DFT results

r2SCAN+rVV10 run on C10H8N2O2S [P-1] finished: hole mass (at 4° from a) = 2.9 m_e, hole mass (at 6° from b) = 18 m_e, hole mass (at 4° from the normal to the ab plane) = 46 m_e
r2SCAN+rVV10 run on Ba₂AtBr₃ [P4̄m2] finished: hole mass (in the ab plane) = 0.68 m_e, hole mass (along c) = 13 m_e